First-principles data

With r2SCAN, we obtain for Sr₁₅Mg₁₆Si₁₆ in I4mm, no. 107 a ΔHf of -0.43 eV atom⁻¹.
Calculations on η-Hf₃N₂ with r2SCAN yield a ΔHf of -1.61 eV atom⁻¹.
Calculations on Zr₆C₅O in C2/m, no. 12 with r2SCAN yield a ΔHf of -1.38 eV atom⁻¹.
Calculations on Mn2ScSbO6 in P1 with r2SCAN+U yield a ΔHf of -2.42 eV atom⁻¹.
With r2SCAN, we obtain for Y2Bi12GeRuO24 in R-3 a ΔHf of -1.57 eV atom⁻¹.
With r2SCAN, we obtain for MnFe₃BTe₂Cl₂ in P3m1, no. 156 a ΔHf of -0.52 eV atom⁻¹.
Calculations on Zn₁₅Pb₂Ge₁₃Si₂As₃₂ in P4̄, no. 81 with HSE06 yield a ΔHf of -0.18 eV atom⁻¹.
Calculations on PrC₁₂Br₂ in Fmmm, no. 69 with r2SCAN+rVV10 yield a ΔHf of -0.36 eV atom⁻¹.
Calculations on GdGa₁₈B₅N₂₄ in P1, no. 1 with HSEsol yield a ΔHf of -0.65 eV atom⁻¹.
In experiments on Mg3(AsO4)2 (phase not stated), the formation enthalpy is -3059.8 kJ/mol (single crystal, 298.15 K). With HSE06, we obtain for Mg₃(AsO₄)₂ in P4₃32, no. 212 a ΔHf of -2.08 eV atom⁻¹.
With r2SCAN+rVV10, we obtain for La38As31Te10 in C2/m a ΔHf of -1.81 eV atom⁻¹.
Calculations on TaGaB in Cmcm, no. 63 with r2SCAN yield a ΔHf of -0.43 eV atom⁻¹.
With r2SCAN+rVV10, we obtain for NbSe₃Br in C2/m, no. 12 a ΔHf of -0.74 eV atom⁻¹.
Calculations on HfZr₂WC₄ in R3̄m, no. 166 with r2SCAN yield a ΔHf of -0.80 eV atom⁻¹.
Calculations on Sc₂Ti₃O₉ in R3̄c, no. 167 with HSE06 yield a ΔHf of -3.13 eV atom⁻¹.
Calculations on La₃Bi₂Ga₃O₁₂ in I4₁/acd, no. 142 with r2SCAN yield a ΔHf of -2.43 eV atom⁻¹.
Calculations on Gd₅Si₃ in P6₃/mcm, no. 193 with r2SCAN yield a ΔHf of -0.73 eV atom⁻¹.
With r2SCAN, we obtain for MnFe₄Te₄ in C2, no. 5 a ΔHf of -0.09 eV atom⁻¹.
With r2SCAN+rVV10, we obtain for CsPa₃O₂N₄ in P2₁/c, no. 14 a ΔHf of -2.38 eV atom⁻¹.
Calculations on Ba2PdH4 in P21/c with r2SCAN+rVV10 yield a ΔHf of -0.63 eV atom⁻¹.
With PBEsol, we obtain for Sn₅Sb₆ in R3̄m, no. 166 a ΔHf of -0.03 eV atom⁻¹.
With HSE06, we obtain for CsY₂CuTa₄O₁₄ in P2₁/c, no. 14 a ΔHf of -2.93 eV atom⁻¹.
With r2SCAN, we obtain for Sc₆As₅Te in C2/m, no. 12 a ΔHf of -1.57 eV atom⁻¹.
With r2SCAN, we obtain for KTeOF₅ in P4/nmm, no. 129 a ΔHf of -2.20 eV atom⁻¹.
Calculations on MgMo3S4 in P1 with r2SCAN yield a ΔHf of -0.98 eV atom⁻¹.
Calculations on CoSi₂O₅ in C2/m, no. 12 with r2SCAN+U+rVV10 yield a ΔHf of -2.54 eV atom⁻¹.
With r2SCAN, we obtain for SrSi₄O₉ in C2/m, no. 12 a ΔHf of -3.07 eV atom⁻¹.
Calculations on La₂Mg₃Si₃O₁₂ in I4₁/acd, no. 142 with r2SCAN yield a ΔHf of -3.23 eV atom⁻¹.
Calculations on RbCu₂PaS₄ in Ama2, no. 40 with r2SCAN yield a ΔHf of -1.03 eV atom⁻¹.
Calculations on EuPb2Bi in P4/mmm with r2SCAN+rVV10 yield a ΔHf of -0.53 eV atom⁻¹.
Calculations on Na2MgGeTe4 in I-42m with r2SCAN+rVV10 yield a ΔHf of -0.62 eV atom⁻¹.
With r2SCAN, we obtain for V₈MnAl in P4/m, no. 83 a ΔHf of -0.09 eV atom⁻¹.